formula, system, theory, remark, result
SiHCl3(ads) → SiHCl2(ads) + Cl(ads) on the Cu(111) surface, -, rev-vdW-DF2, not checked against measurements, ΔrE for separately adsorbed species -0.55 eV
the reaction TiCl4* + AlCl3* → AlCl4* + TiCl3* on Al-terminated γ-TiAl(110), -, optB88-vdW//rev-vdW-DF2, this method puts whole depositions too far uphill, ΔrE for separately adsorbed species 0.75 eV
the reaction MoI4* → MoI3* + I* on Si-terminated Mo3Si(110), -, optB88-vdW//rev-vdW-DF2, this method puts whole depositions too far uphill, ΔrE for separately adsorbed species -0.81 eV
the reaction MoCp2Cl2* + Al* → MoCp2Cl* + AlCl* on Mo(110), -, optB88-vdW//rev-vdW-DF2, this method puts whole depositions too far uphill, ΔrE for separately adsorbed species -2.79 eV
m-ZrO2(-111) hydroxylated with 4.5 bridging OH nm⁻², "reaction MoOCl4 → MoOCl3* + Cl*, 1.33 nm² supercell", rev-vdW-DF2//r²SCAN+rVV10, not checked against measurements; other bonds change too, ΔEr for forming the adsorbed products from the non-interacting reactants -2.09 eV
bare a-HfO2, "reaction aniline → NHPh* + H* (by N-H scission), 1.19 nm² supercell", r²SCAN+rVV10, not checked against measurements; one patch of a glass that a learned potential made, "ΔE, separated reactants → adsorbed products, annealed surface -2.03 eV"
the reaction COH* → CO* + H* on Si-terminated PtSi(011) (axes b < a < c), -, r²SCAN+rVV10//rev-vdW-DF2, not checked against measurements; the surface itself rearranges, ΔrE for separately adsorbed species -1.20 eV
amorphous SiO2 with 4.1 OH per nm², "reaction [C2F3O2]* + HfCl4 → Cl* + [C2F3O2]HfCl3 at a full inhibitor layer of CF3COOH (bound by CF3COOH + OH* → C2O2F3* + H2O; 3.4 per nm²), 1.45 nm² cell", HSE06-D3(BJ)//r²SCAN+rVV10, not checked against measurements; one patch of a glass that a learned potential made; the slab has a lower form, ΔEr for forming the adsorbed products from the non-interacting reactants -0.34 eV; net reaction energy with reactants and products at infinite separation 0.20 eV
"splitting of adsorbed SiH3N(C(CH3)(NCH3))(CH3) into surface-bound SiH3 and N,N'-dimethylacetamidinate fragments on the CoSi2(111) face terminated by silicon", "Me-amd: N,N'-dimethylacetamidinate", RPBE//rev-vdW-DF2, not checked against measurements, ΔrE for separately adsorbed species -1.04 eV
"amorphous MoO3 with 4.1 OH per nm² (a model of molybdenum's native oxide), carrying the product of O-H* + MoO2Cl2 → O-MoO2Cl* + HCl", "reaction MoO2Cl* + H2 → (MoO2Cl·H2)* (with its H-H bond parted), 1.46 nm² supercell", rev-vdW-DF2//r²SCAN+rVV10, not checked against measurements; one patch of a glass that a learned potential made; the path was followed in a higher electronic state; the precursor's own reaction is doubtful, ΔEr for forming the adsorbed products from the non-interacting reactants -0.56 eV
the reaction CH3NCH* → CH2NCH* + H* on Ir(111), -, optB88-vdW//rev-vdW-DF2, not checked against measurements, ΔrE for separately adsorbed species 0.26 eV
Ru(0001) with O adatoms occupying 25% of the hcp hollow sites in a (2×2) array, "reaction MoOCl4 → MoCl4* + O*, 1.01 nm² supercell", RPBE//r²SCAN+rVV10, not checked against measurements, ΔEr for forming the adsorbed products from the non-interacting reactants -0.55 eV
breakdown of Rh(C2H5)(PF3)2 already adsorbed on Al/Rh-terminated RhAl(110) into Rh(PF3)2* and C2H5*, -, rev-vdW-DF2, this method puts whole depositions too far uphill, ΔrE for separately adsorbed species -0.41 eV
reaction Sc(Cp)* → Sc(cyclo[CCHCHCHCH])* + H* on Sc/Si-terminated ScSi(010) (axes c < a < b), -, r²SCAN+rVV10//rev-vdW-DF2, this method puts whole depositions too far uphill; the program warned about an electronic state, ΔrE for separately adsorbed species -0.20 eV
elementary step CH3C(CH2)(CH3)N* → CH3C(CH)(CH3)N* + H* on Si-terminated MoSi2(10-11) (hexagonal phase), -, RPBE//rev-vdW-DF2, not checked against measurements, ΔrE for separately adsorbed species -0.05 eV
organosilicate glass (SiCOH) with two methyl groups to three Si (modelled as Si27C18O45H54), "reaction Si-CH3 + H2S → Si-SH + CH4 of one molecule with one Si-CH3 bond, at one 1.83 Å bond picked as typical, with the attacked Si bonded to 3 O and 1 C, and the leaving C to 3 H and 1 Si at angles of 109°, 110° and 113° to the bond", rev-vdW-DF2 on r²SCAN+rVV10 geometries, the same calculation in r2SCAN+rVV10 missed its lab check on reaction energies; the glass is a bond-switching model, "ΔE_rxn (vs. free molecule + empty glass, by-product removed to the gas phase, negative = favourable) -0.63 eV"